Compound  Symmetry  Method  Volume per atom [Å³ per atom]
Li4Zr2Br9Cl3  P1  DFT (r2SCAN)  27.3